Simulation summary

crystal, space group, case, theory, result
Cs7Sc4VS12, P3m1, (10-10) surface, DFT-r2SCAN, surface formation energy 0.25 J m⁻²
ZrIrAs, Pnma, -, r²SCAN+rVV10, formation energy from the elements -1.00 eV per atom
orthorhombic MgAlON, Pca21, -, DFT-r2SCAN, volumetric mass density 3.04 g/cm3; decomposition energy ΔEd (compound minus competing phases) 85 meV/atom; cohesion energy 5.45 eV per atom
tetragonal CrRu4Ga3, I4/mmm, -, DFT-r2SCAN, magnetic moment 0.17 μB/atom
rhombohedral CrRu4, R-3m, -, DFT-r2SCAN, cell volume per atom 13.5 Å^3/atom
cubic Cu3O4, Fm-3m, -, SCAN, cell volume per atom 12.4 Å^3/atom
triclinic Ba2Si(BF4)2F6, P1, "gap: HSE06, wavelength: 258, thickness: 500", DFT-r2SCAN, calculated EP at the smallest direct gap 0.00 eV
(310)-oriented orthorhombic Na2ZnSn surface, Cmcm, -, DFT-r2SCAN, surface formation energy 0.45 J m⁻²